DFT results

[PBEsol] tetragonal intermetallic Pd₅Ag₄ (I4/mmm, No. 139), v_{Pd}× (next to 6 Ag and 6 Pd), cell size N_atoms = 27: DOS within ~0.4 eV of EF = 0.728 states/eV per atom
[HISS] triclinic In₄Ga₂N₅As (P1, No. 1), Ga_{In}× (site 1 of 4), cell size N_atoms = 24: DOS within ~0.4 eV of EF = 0.051 states/eV per atom
[r2SCAN] monoclinic Ba₂SrReO₆ (barium strontium rhenium oxide) (C2/m, No. 12), Cuᵢ×, cell size N_atoms = 30 (remark: doubtful: two programs disagree under PBEsol): DOS within ~0.4 eV of EF = 0.252 states/eV per atom, net μ_spin per cell = 1.188 μB, highest spin magnetic moment among all atomic sites = 0.676 μB
[LDA] orthorhombic intermetallic MnCoAl₁₂ (Amm2, No. 38), Mn_{Al}× (next to 9 Al and 2 Co), cell size N_atoms = 42: DOS within ~0.4 eV of EF = 0.351 states/eV per atom, spin polarization ratio near the Fermi energy = -8.61 %, net μ_spin per cell = 3.373 μB, highest spin magnetic moment among all atomic sites = 3.393 μB
[OFR2] trigonal HfPtSe₂Te₂ (P3̄m1, No. 164), Se_{Hf}×, cell size N_atoms = 24 (remark: doubtful): DOS within ~0.4 eV of EF = 0.225 states/eV per atom
[HSE06] tetragonal Ca₂Cu₄GaSi₃ (calcium copper gallium silicide) (P4̄m2, No. 115): DOS within ~0.4 eV of EF = 0.338 states/eV per atom
[BEEF-vdW] hexagonal intermetallic Zr₂TiAl₃ (P6₃/mmc, No. 194), Zr_{Ti}×, cell size N_atoms = 36: DOS within ~0.4 eV of EF = 0.939 states/eV per atom
[HSE12] triclinic intermetallic V₃Mo₃Al (P1̄, No. 2): DOS within ~0.4 eV of EF = 0.500 states/eV per atom
[r2SCAN] C15 TaV2 (Fd-3m), Pt substituting for V, 1 in 16: DOS within ~0.4 eV of EF = 0.676 states/eV per atom
[PBEsol] tetragonal intermetallic SrLa₃Au₄ (P4/mmm, No. 123), v_{La}× (site 1 of 3), cell size N_atoms = 32: DOS within ~0.4 eV of EF = 0.797 states/eV per atom
[HSE06] hexagonal NbNiB (niobium nickel boride) (P6̄2m, No. 189), Hf_{Nb}, sublattice concentration 1/9 (remark: doubtful: the average over energy may be far from the value at the Fermi level itself, and can even change the other way): DOS within ~0.4 eV of EF = 0.366 states/eV per atom
[PBEsol] orthorhombic intermetallic MoRu₄Co₃ (Cmm2, No. 35), W_{Mo}, sublattice concentration 1/4: DOS within ~0.4 eV of EF = 1.139 states/eV per atom, spin polarization ratio near the Fermi energy = 0.39 %, net μ_spin per cell = 6.32 μB, highest spin magnetic moment among all atomic sites = 0.636 μB
[PBEsol] trigonal Hf₆N₂O (P3̄1m, No. 162): DOS within ~0.4 eV of EF = 0.647 states/eV per atom
[v2-sregTM] orthorhombic intermetallic Mg₂RhIn₃ (Pmma, No. 51), v_{In}× (8-fold site), cell size N_atoms = 24: DOS within ~0.4 eV of EF = 0.427 states/eV per atom
[PBEsol] orthorhombic ScTaC₂ (scandium tantalum carbide) (Pmmn, No. 59): DOS within ~0.4 eV of EF = 0.163 states/eV per atom, modulus of rigidity (Hill average) = 182.1 GPa, Young's modulus (Voigt–Reuss–Hill average) = 438.7 GPa, Hill-averaged Poisson ratio = 0.205
[PBEsol] monoclinic ZrSi₂ (zirconium silicide) (C2/c, No. 15), In_{Zr}, sublattice concentration 1/10: DOS within ~0.4 eV of EF = 0.299 states/eV per atom
[SCAN] monoclinic intermetallic Mg₆ZnAl (C2/m, No. 12), Li_{Zn}, sublattice concentration 1/4: DOS within ~0.4 eV of EF = 0.375 states/eV per atom
[optB88-vdW] AuBi (P63/mmc): DOS within ~0.4 eV of EF = 0.395 states/eV per atom
[LDA] tetragonal TiNb₂TaC₄ (titanium niobium tantalum carbide) (P4/mmm, No. 123): DOS within ~0.4 eV of EF = 0.336 states/eV per atom
[r2SCAN] orthorhombic Fe₅Co₆Ge (iron cobalt germanide) (Immm, No. 71), v_{Co}× (next to 7 Fe and 1 Ge), cell size N_atoms = 24: DOS within ~0.4 eV of EF = 0.302 states/eV per atom, spin polarization ratio near the Fermi energy = -3.21 %, net μ_spin per cell = 48.52 μB, highest spin magnetic moment among all atomic sites = 3.186 μB
[r2SCAN+rVV10] tetragonal intermetallic CaCuAl (I4/mmm, No. 139), Alᵢ×, cell size N_atoms = 30: DOS within ~0.4 eV of EF = 0.336 states/eV per atom
[r2SCAN] rhombohedral intermetallic Ta₂NbAg₆ (R3̄m, No. 166): DOS within ~0.4 eV of EF = 0.347 states/eV per atom, alloy formation enthalpy from the P6/mmm parent compounds NbAg₂ and TaAg₂ = -0.111 meV atom⁻¹
[r2SCAN] Sc2Au3In (P-3m1): DOS within ~0.4 eV of EF = 0.481 states/eV per atom
[AM05] cubic intermetallic ScTaFe₄ (F4̄3m, No. 216), Zr_{Ta}, sublattice concentration 1/4: DOS within ~0.4 eV of EF = 0.876 states/eV per atom, spin polarization ratio near the Fermi energy = -6.35 %, net μ_spin per cell = 25.55 μB, highest spin magnetic moment among all atomic sites = 1.876 μB
[PBEsol] Heusler TiCo2Al (Fm-3m), Ni substituting for Co, 1 in 16: DOS within ~0.4 eV of EF = 0.622 states/eV per atom, spin polarization ratio near the Fermi energy = 27.56 %, net μ_spin per cell = 6.988 μB, highest spin magnetic moment among all atomic sites = 0.701 μB
[mBEEF] monoclinic intermetallic Nb₅Al (C2/m, No. 12), Sn_{Al}, sublattice concentration 1/4: DOS within ~0.4 eV of EF = 0.880 states/eV per atom
[HISS] orthorhombic intermetallic Mo₂IrRh (Pmm2, No. 25): DOS within ~0.4 eV of EF = 0.601 states/eV per atom
[HSE06] monoclinic intermetallic NbMo₄CuAl₂ (Pm, No. 6): DOS within ~0.4 eV of EF = 0.407 states/eV per atom
[LDA (VWN)] triclinic Zr₄Cd₂O (zirconium cadmium oxide) (P1̄, No. 2): DOS within ~0.4 eV of EF = 0.837 states/eV per atom
[r2SCAN] MgHfPt14 (P4/mmm), neutral B interstitial, 32-atom cell: DOS within ~0.4 eV of EF = 0.915 states/eV per atom
[HSE06] hexagonal intermetallic Sc₃Pd₂Zn₃ (P6̄2m, No. 189), v_{Sc}×, cell size N_atoms = 24: DOS within ~0.4 eV of EF = 0.486 states/eV per atom
[vdW-DF3-opt2] cubic CaIrP (calcium iridium phosphide) (P2₁3, No. 198): DOS within ~0.4 eV of EF = 0.254 states/eV per atom